[ωB97X-D3(BJ)] product-side complex on the gas-phase silylation pathway from NbF5 + SiHCl3 to Nb(SiCl3)F4 + HF, 2S+1 = 1: H–F distance (bond formed in the reaction) = 0.96 Å, Mayer bond order for the hydrogen–fluorine bond established in the course of the reaction = 0.83
[r2SCAN with half a core hole] a-In–Ga–Zn–O with cation ratio In:Ga:Zn = 5:1:3, O atom (neighbours Zn at 1.96 Å (which has 4 O), Zn at 2.09 Å (5 O), In at 2.16 Å (6 O), In at 2.18 Å (6 O)), pristine, quenched model 1, 1 eV broadening, energies calibrated against the measured ZnO peak (remark: not checked against measurements; a learned potential made the glass): σ_peak (O K-edge absorption, 1st of 2 peaks) = 1.08 Mb, O K-edge absorption cross section at the 2nd of 2 peaks = 1.14 Mb
[PBEsol] Ru, vacancy-mediated In diffusion on the Ru sublattice, path: the lowest for long-range travel (remark: a rival form or path lies close; this method missed its lab check): ΔVm (> 0 if the migration barrier rises under compression) = 2.6 Å3, strain derivative of the migration barrier for biaxial strain in the (001) plane (tensile positive) = -97 meV/%, lower limit over orientations of the slope of hopping barrier versus tensile strain, uniaxial loading along [100] = -73 meV/%, highest change in migration barrier per unit tensile strain over all orientations, uniaxial stress along [100] = 20 meV/%
[LDA on r2SCAN+rVV10 geometries] missing O atom at the (100) 180° domain wall of ferroelectric orthorhombic Hf0.5Zr0.5O2 (space group Pca2₁), with the tetragonal pattern reversed and the polar layers in register, cations ordered in planes that alternate along c, charge +2, defect at (0.25, 0.25, 0.25) of the non-polar parent's cell, 4-fold O site, one defect per 51 Å² of wall (remark: not checked against measurements; uncorrected for its images' field, which can attract the wall): magnitude of ΔE between the domains on either side of the wall = 0.106 eV
[RPBE//r2SCAN+rVV10] a-Si3N4 with 4.3 NH2/nm² and 4.3 NH/nm², etch step (*N)2SiF2 + HF(g) → (*N)SiF3 + *NH (HF breaking the Si-N back bond, with a neighbouring group of the surface as the proton's relay; once the site has reacted with 1 HF; the site also has a dative bond to *NH), at the Si that starts bonded to F at 1.64, F at 1.68, N at 1.86, N at 1.96 and N at 1.97 Å, whose 1.86 Å bond breaks, 1.16 nm² cell (remark: not checked against measurements; its edge-sharing tetrahedra may be unusually reactive; one patch of a glass that a learned potential made; one site of one small amorphous model; other bonds change too; the surface is metastable, as it has a lower form): ΔE (separated reactants → product) = -3.62 eV
[PBEsol ΔSCF on HSE06 geometries] SiO2-on-Si3N4 structure (model no. 2), N atom (bonded to 3 Si at 1.71 to 1.73 Å; 1.7 Å from the defect's centre; 6.2 Å into the amorphous Si3N4 from the interface) at a Si dangling bond (backed by three N) (charge -1; 5.4 Å into the amorphous Si3N4 from the interface) in a stack (remark: atoms' shifts narrowly missed their lab check; one small model of the interface; the defect has rebonded away from its first site): core-hole relaxation contribution to the N 1s chemical shift vs. the defect-free a-Si3N4 interior average = 0.06 eV
[PBEsol] Al2Ca (Fd-3m), randomly placed Al vacancies, 5.9 per 100 lattice sites, or 9% of the Al sites: minimum interatomic distance r_min for Ca-Ca pairs = 3.36 Å, closest Ca···Al contact = 3.23 Å, minimum interatomic distance r_min for Al-Al pairs = 2.73 Å
[r2SCAN on r2SCAN+rVV10 geometries] clean m-ZrO2(-111), C atom (bonded to O and Mo, and to O of the surface) of intact adsorbed Mo(CO)6, surface coverage 0.75 nm⁻²: ground-state q_Bader(C) = 1.24 e, atoms-in-molecules (AIM) charge on C with the core vacancy present and its charge counted = 0.40 e, increase in the adsorbate's Bader electron population with the core hole (an overestimate of the charge transfer) = 0.71